Computed values

Calculations on K2In2Al3F13 (space group No. 2) with G₀W₀@r2SCAN, before the exciton yield a calculated Eg (G0W0, no excitonic correction) of 4.36 eV.